Calculated properties

## Ta [#229], randomly distributed substitutional Sn on Ta sites, concentration of 12.0 per 100 host sites, no thermal vibrations, isotropic average
PBEsol + Kubo-Greenwood results
residual resistivity: 78.9 μΩ cm
residual resistivity per defect concentration: 6.6 μΩ cm per % of sites

## Ni2Si [#62], Cu atom occupying a Si lattice site (Cu(Si)), element-rich limits at μ_i = μ_i(pure element) or where a vacancy formation energy reaches zero, other compounds neglected
RPBE on r2SCAN geometries results
remark: not checked against measurements
solution energy (Ni-rich, Cu from bulk Cu): -0.27 eV
solution energy (Si-rich, Cu from bulk Cu): 1.27 eV